DFT results

formula & symmetry & functional & onset of the high-absorption region (α ≥ 10/μm) [eV] & optical reflectance for 589 nm light [%] & refractive index at a wavelength of 589 nm & 589 nm extinction coefficient & refractive index at a wavelength of 193 nm & 193 nm extinction coefficient \\
\hline
AgGaOS & #14 & GAM & 2.917 & 17.63 & 2.427 & 0.201 & 1.823 & 1.447 \\